{"formula": "AuMgLi4 (10-11) surface", "sg": "P3m1, trigonal", "xc": "r²SCAN", "surface energy σ [J/m2]": 0.57}
{"formula": "PdRhNb6 (221) surface", "sg": "Pm-3, cubic", "xc": "r²SCAN", "surface energy σ [J/m2]": 2.61}